Compound, Symmetry, System, Method, Total magnetic moment per atom [μB per atom]
tetragonal NiPd, P4/mmm, "ordering with P4/mmm symmetry, 22% of pairs unlike", SCAN, 0.51
TiNiCoAl, P4mm, on the lattice of TiRhCoAl, rSCAN, 0.33
Ni4N, Pm-3m, -, HSEsol, 0.49
rhombohedral SrTi2ZrO6, R32, -, DFT-HSE06, 0.20
NaAgCuF4, Pc, +6.75% shear strain between [010] and [001], PBE+D3, 0.14
tetragonal Fe2CoPd, P4/mmm, uniaxially strained by -1.2% along [001], DFT-PBEsol, 1.90
tetragonal manganese(II) oxide, I-4m2, biaxially strained by +1.5% in the (001) plane, HSEsol, 0.00
rhombohedral BiFe2AlO6, R3, +2.4% shear deformation between [1-100] and [0001], DFT (LDA), 0.00
orthorhombic lanthanum chromite, Pnma, AFM stacking of FM (110) layers, DFT-PBE, 0.00
monoclinic WVO4, P21/c, -, DFT-PBEsol, 0.36
cubic EuSrHfZrO6, F-43m, at a pressure of 4 GPa, DFT-PBE, 0.70
Fe2PtPd, Cmmm, at 6 GPa, DFT-r2SCAN, 1.71